[HSE06 on r2SCAN geometries] low-density amorphous InGaZnO4 (4.75 g/cm³), O atom (bonded to 1 In and 3 Zn; 3.62 Å from the defect) at an O vacancy holding one H (charge +1; as H on metal; the missing O was bonded to 2 In and 1 Ga; nearest metals Ga at 1.8 Å, In at 2.3 Å, In at 2.4 Å, Ga at 3.3 Å and Zn at 3.4 Å) (remark: such values missed their lab check; a learned potential made the glass): NQCC C_Q for ¹⁷O = 3.21 MHz